DFT results

Task: estimate the PBE result for CeRe4P2 [Cmmm].
Answer: E_form -0.60 eV atom⁻¹

Task: estimate the DD-r2SCANH with spin-orbit coupling result for Rb3OBr [Pm-3m].
Answer: minimum direct energy gap less the fundamental gap with the dielectric-dependent hybrid DD-r²SCANH 0.00 eV